LDA gives rutile TiO2 with 2 Nd for Ti and 1 O vacancy in 8 formula units (lowest arrangement found, stress-free, space group P1, the ideal rutile cell's axes a ≤ b, single domain at 0 K and fixed strain) (remark: the same calculation in r2SCAN+rVV10 missed its lab check; the rutile cell is partly reconstructed; undoped rutile TiO2 comes out much too soft) a mean static permittivity of 24.1, a static permittivity along a of 20.4, a static permittivity along b of 21.3 and a static permittivity along c of 30.6.
LDA gives lanthanum and germanium co-doped monoclinic Hf0.5Zr0.5O2 (P21/c) on 6.25% and 3.12% of cation sites respectively, with 1.56% of O sites vacant for charge compensation (fully relaxed Zr15Hf14La2GeO63 supercell, one special quasi-random structure) a mean static permittivity (at fixed strain) of 19.3, a lowest principal static permittivity (at fixed strain) of 16.2, a middle principal static permittivity (at fixed strain) of 20.2 and a highest principal static permittivity (at fixed strain) of 21.6.
r2SCAN+rVV10 gives ZrO2, tetragonal, S.G. P42/nmc, 12.5% of cation sites occupied by Ti (on a (001) polar-phase template at 0% epitaxial strain, in its own energetically favored orientation, one Zr28Ti4O64 quasirandom configuration) (remark: this method missed its lab check; the tetragonal cell is distorted, and is tetragonal only on average; linear only in small fields) a mean static permittivity (at fixed strain) of 52.7, a static permittivity normal to the film (at fixed strain, with its fourfold axis in the film's plane) of 65.8, a lowest principal static permittivity (at fixed strain) of 19.0, a middle principal static permittivity (at fixed strain) of 55.4 and a highest principal static permittivity (at fixed strain) of 83.6.
r2SCAN predicts that Y-doped m-Hf0.5Zr0.5O2 (P21/c), 6.25 cat% Y, with 1.56% compensating O vacancies (on a (111) polar-phase template at +1% epitaxial strain, in its own energetically favored orientation, one Hf15Zr15Y2O63 quasirandom configuration) (remark: not checked against measurements; the monoclinic phase is strongly distorted) has a mean static permittivity (at fixed strain) of 30.5, a static permittivity normal to the film (at fixed strain, with its long axis at about 55° to the film's normal, its twofold axis at about 55° to the film's normal and the normal within its acute angle) of 26.4, a mean optical permittivity of 4.61, a lowest principal static permittivity (at fixed strain) of 19.0, a middle principal static permittivity (at fixed strain) of 26.0 and a highest principal static permittivity (at fixed strain) of 46.4.
LDA gives TiO2 in its rutile form ((001) layer at 50% of the full epitaxial strain imposed by SnO2, I-4 symmetry, ideal rutile setting with a ≤ b, single-domain response at constant strain and 0 K) (remark: the same calculation in r2SCAN+rVV10 missed its lab check; its symmetry isn't settled; undoped rutile TiO2 comes out much too soft) a mean static permittivity of 268, a static permittivity normal to the film of 411, a static permittivity along a of 197, a static permittivity along b of 197 and a static permittivity along c of 411.
LDA predicts that Ca-doped SrTiO3 perovskite (4 Ca replacing Sr per 8 f.u.) (one quasi-random cell, (001) film at 0% biaxial strain, space group Pm, pseudocubic axes a ≤ b, single domain at 0 K and fixed strain) (remark: the same calculation in r2SCAN+rVV10 missed its lab check; the perovskite cell's tilts and polarity may come from its cation order; for one orientation of the dopants; the cell is polar, so this may be a frozen ferroelectric's response; omits the quantum motion that keeps real SrTiO3 non-polar) has a mean static permittivity of 189, a static permittivity normal to the film of 129, a static permittivity along a of 52.7, a static permittivity along b of 386 and a static permittivity along c of 129.
r2SCAN+rVV10 predicts that monoclinic (P21/c) HfO2 with Sc on 12.5% of the cation sites and Nb on 12.5% of the cation sites (stress-free, one quasi-random Hf24Sc4Nb4O64 cell) has a mean static permittivity (at fixed strain) of 19.0, a lowest principal static permittivity (at fixed strain) of 15.3, a middle principal static permittivity (at fixed strain) of 20.0 and a highest principal static permittivity (at fixed strain) of 21.8.
HSE06 gives HfO2 in the monoclinic P21/c phase, Nb substituting on 12.5% of cation sites and N on 6.25% of anion sites (fully relaxed Hf28Nb4O60N4 supercell, one special quasi-random structure) a mean static permittivity (at fixed strain) of 19.3, a lowest principal static permittivity (at fixed strain) of 15.5, a middle principal static permittivity (at fixed strain) of 20.5 and a highest principal static permittivity (at fixed strain) of 21.9.